According to hybrid DFT (HSE06), O interstitial near the amorphous HfO2/amorphous InGaZnO4 interface (0.8 Å into the amorphous InGaZnO4 from interface 2, bonded to 1 Hf + 1 In + 1 O at charge +1, bonded to 1 Ga + 2 Hf at charge -2) (remark: one site in one model) has a M_tot (spin) for charge state 0 of 0.00 Bohr magnetons, a shortest interatomic distance from the O atom to a bonded neighbor, O, charge state 0 of 1.439 Å and an IAO charge of the O atom, charge state 0 of -0.46 e.

At the optB88-vdW//rev-vdW-DF2 level, the SiH3/Pt(111) adsorption system (remark: the same calculation in rev-vdW-DF2 missed its lab check) shows an E_f (vs. SiH4(g), H2(g)) of -1.26 eV.

According to ωB97M-V/SMD//B3LYP-D4, Si–H bond cleavage in Si(OH)3-H via acid hydrolysis with H3O⁺ in water (3 additional explicit water molecules, 1 M etchant, associative mechanism) (remark: this method missed its lab check; in ωB97M-V/SMD it lies below a neighboring minimum, so is no barrier from that side; a structure keeps a stray imaginary mode; probably too high, as the hydronium must stay beside the bond) has a G_rel of the 2nd TS (H transfer, 25 °C, reference: reactants at infinite separation) of 65.3 kJ/mol.

At the DFT (r2SCAN) level, SiGe (F-43m) with Cd replacing 3.12% of the Ge atoms (7.3×10²⁰ cm⁻³) (ordered-alloy model without spin-orbit coupling, periodic arrangement of neutral dopant atoms, undoped bulk r2SCAN cell dimensions) (remark: the same calculation in HSE06 missed its lab check) shows a computed carrier-induced bandgap shift at matched hole density (undoped host, uniform neutralising background) of 0.032 eV, an optical effective mass m*_opt of the dopant-free host with as many holes and a uniform neutralizing background of 0.349 m₀ and an unscreened plasmon energy of the undoped host at matched hole density in a homogeneous neutralizing background of 2.41 eV.

At the hybrid DFT (HSE06) level, a Ti_La center in rhombohedral LaAlO3 (R-3c, no. 167) shows a nearest-neighbour Ti–O distance, charge state +1 of 1.85 Å, a Ti off-site displacement, q = +1 of 0.91 Å, a nearest-neighbour Ti–O distance, charge state 0 of 2.03 Å, a Ti off-site displacement, q = 0 of 0.85 Å, a nearest-neighbour Ti–O distance, charge state -1 of 2.15 Å and a Ti off-site displacement, q = -1 of 0.75 Å.

At the rev-vdW-DF2 level, MoH2(EtCp)2 adsorbed on Mo(110) precovered with 9.1 NH per nm² (supercell area of 1.75 nm²) (remark: the layer rearranges into a higher form than its reference, and a lower one may exist; an adsorbate's ring lies on the surface, and has nearly left its metal; the layer has a lower arrangement that the search missed) shows an intra-adsorbate C–H bond length of 1.16 Å.

At the hybrid DFT (HSE06) level, vacant O site near the boundary between non-crystalline ZrO2 and non-crystalline SiO2 (a-SiO2 side, 0.3 Å from interface 2, local coordination 1 Si + 2 Zr) (remark: one site in one model) shows a M_tot (spin) for charge state +2 of 0.00 Bohr magnetons and a R_min(Zr-Zr) across the vacancy (charge +2) of 3.39 Å.

At the HSE06 on r²SCAN geometries level, an O atom (bonded to 2 In and 1 Ga; 3.18 Å from the defect) at an O vacancy holding two H (charge 0; as two H on metals; the missing O was bonded to 2 In and 1 Ga; nearest metals Ga at 1.7 Å, In at 2.2 Å, In at 2.2 Å, In at 3.6 Å and Ga at 3.7 Å) in amorphous oxide of In and Ga in the atomic ratio 1:1 (remark: such values missed their lab check; a learned potential made the glass) shows a ¹⁷O quadrupolar coupling constant C_Q of 3.93 MHz.